{"compound": "OH-terminated α-cristobalite SiO2(101) bearing 4.9 single Si–OH groups per square nanometer", "system": "O atom (in a molecule with no bond to the surface; bonded to C; accepting 2 H bonds from O) of intact adsorbed tBuCOOH, coverage 0.61 per nm²", "method": "HSE06 ΔSCF on r2SCAN+rVV10 geometries", "remark": "its lab check passed, but had no case like this", "binding energy Eb of the oxygen 1s level with respect to the vacuum level of the surface without adsorbates (calibrated to one measured line) [eV]": 537.99, "O 1s binding energy shift relative to the substrate peak [eV]": 0.04}